First-principles data

[optB86b-vdW] In3Al4P4As3 (R3m), fixed In3Ga4P4As3 cell: theoretical band gap = 0.87 eV
[SevenNet-0 (machine-learned potential)] MgCu4P2 (P42/mnm), -2.4% biaxial strain parallel to (001), zero out-of-plane strain: lowest optical phonon at the zone centre (negative if imaginary) = 85.05 cm⁻¹